Computed values

formula  system  theory  remark  result
amorphous SiO2 surface with an OH density of 4.1 nm⁻²  trimethylindium adsorbed on a full inhibitor layer of (dimethylamino)trimethylsilane (bound by SiMe3(NMe2) + H* → SiC3H9* + C2H7N; 2.8 per nm²), 1.45 nm² of surface per supercell  transition-state theory on optB88-vdW//r²SCAN+rVV10  not checked against measurements; one patch of a glass that a learned potential made; the slab has a lower form; with estimated vibrations  Arrhenius Ea for molecular desorption at 250 °C 0.62 eV; base-10 logarithm of the rate constant for desorption of the intact molecule in s⁻¹ at 150 °C 8.9; base-10 logarithm of the rate constant for desorption of the intact molecule in s⁻¹ at 250 °C 10.3; base-10 logarithm of the rate constant for desorption of the intact molecule in s⁻¹ at 350 °C 11.3
bare W(110) surface  tetrakis(dimethylamido)hafnium adsorbed on a full inhibitor layer of CF3COOH (bound by CF3COOH → C2OF3* + O* + ½ H2; 3.4 per nm²), 1.48 nm² of surface per supercell  transition-state theory on r²SCAN+rVV10  not checked against measurements; the adsorbed precursor is ionized, so this holds only at about one per cell; with estimated vibrations  Arrhenius Ea for molecular desorption at 250 °C 1.20 eV; log10 of the prefactor of molecular desorption in s⁻¹ at 250 °C 19.1; base-10 logarithm of the rate constant for desorption of the intact molecule in s⁻¹ at 150 °C 4.8; base-10 logarithm of the rate constant for desorption of the intact molecule in s⁻¹ at 250 °C 7.5; base-10 logarithm of the rate constant for desorption of the intact molecule in s⁻¹ at 350 °C 9.4
a-Si3N4 with 4.3 NH2/nm² and 4.3 NH/nm²  iodoethane adsorbed, 1.16 nm² of surface per supercell  transition-state theory on rev-vdW-DF2//r²SCAN+rVV10  not checked against measurements; one patch of a glass that a learned potential made; the slab has a lower form  Arrhenius Ea for molecular desorption at 250 °C 0.42 eV; base-10 logarithm of the rate constant for desorption of the intact molecule in s⁻¹ at 150 °C 11.4; base-10 logarithm of the rate constant for desorption of the intact molecule in s⁻¹ at 250 °C 12.4; base-10 logarithm of the rate constant for desorption of the intact molecule in s⁻¹ at 350 °C 13.0
amorphous Al2O3 surface with an OH density of 7.2 nm⁻²  tricarbonyl(cycloheptatriene)molybdenum adsorbed, 1.11 nm² of surface per supercell  transition-state theory on optB88-vdW//r²SCAN+rVV10  not checked against measurements; one patch of a glass that a learned potential made; the slab has a lower form  Arrhenius Ea for molecular desorption at 250 °C 1.15 eV; base-10 logarithm of the rate constant for desorption of the intact molecule in s⁻¹ at 150 °C 5.1; base-10 logarithm of the rate constant for desorption of the intact molecule in s⁻¹ at 250 °C 7.8; base-10 logarithm of the rate constant for desorption of the intact molecule in s⁻¹ at 350 °C 9.6; base-10 logarithm of the rate constant for desorption of the intact molecule in s⁻¹ at 450 °C 10.8